When CH3OH* → CH3* + OH* on Ru(10-11) is calculated with optB88-vdW//rev-vdW-DF2 (remark: not checked against measurements), the ΔE of reaction with adsorbates at infinite separation is -1.20 eV. When the reaction O-H* + SiMe3(NMe2) → O-SiMe3* + HNMe2 (SiMe3(NMe2) = (dimethylamino)trimethylsilane) on a-Al2O3 with an OH site density of 7.2 sites/nm² (1.11 nm² supercell) is calculated with ωB97M-V//r2SCAN+rVV10 (remark: not checked against measurements; one patch of a glass that a learned potential made; the gaseous product is hardly bound there; the slab has a lower form), the E(adsorbed products) − E(separated reactants) is -0.47 eV. We ran rev-vdW-DF2 on the decomposition of adsorbed SiHN(C(CH3)(NCH3))(CH3) to adsorbed SiN(C(CH3)(NCH3))(CH3) and an adsorbed hydrogen atom on Si-terminated MnP-type RhSi(011) (lattice parameters b < a < c) (remark: not checked against measurements) and found that its ΔE of reaction with adsorbates at infinite separation is 0.01 eV. When the reaction thiophene → C4H4S* (with its ring open) on TiN (100), bare (1.16 nm² supercell) is calculated with rev-vdW-DF2//r2SCAN+rVV10 (remark: not checked against measurements), the E(adsorbed products) − E(separated reactants) is -0.52 eV. We ran RPBE//rev-vdW-DF2 on the reaction AlCpCl* → AlCl* + (Cp)* on Al/Ir-terminated IrAl(110) (remark: this method puts whole depositions too far uphill) and found that its ΔE of reaction with adsorbates at infinite separation is 0.05 eV. When the reaction Mo(NtBu)2(NMe2)2 → Mo(NtBu)(NMe2)2* + NtBu* (Mo(NtBu)2(NMe2)2 = bis(tert-butylimido)bis(dimethylamido)molybdenum) on clean molybdenum (110) surface (1.54 nm² supercell) is calculated with rev-vdW-DF2//r2SCAN+rVV10 (remark: not checked against measurements), the E(adsorbed products) − E(separated reactants) is -5.48 eV. We ran rev-vdW-DF2 on the loss of one H atom from adsorbed CH3CHCHC to the Ir(211) surface, leaving CH2CHCHC* and H* (remark: not checked against measurements) and found that its ΔE of reaction with adsorbates at infinite separation is -0.61 eV. We ran RPBE//r2SCAN+rVV10 on the etch step (*NH)2(*O)Si(OH) + HF(g) → (*NH)(*O)SiF(OH) + *NH2 (HF breaking the Si-N back bond) on Si2N2O (amorphous, surface groups per nm²: 1.7 NH2, 3.4 OH, 3.4 NH) (cleavage of the 1.73 Å bond of the Si initially coordinated by O at 1.62 and 1.66 Å and N at 1.70 and 1.73 Å, cell area 1.18 nm²) (remark: not checked against measurements; its edge-sharing tetrahedra may be unusually reactive; one patch of a glass that a learned potential made; one site of one small amorphous model; the surface is metastable, as it has a lower form) and found that its ΔE (separated reactants → product) is -0.48 eV.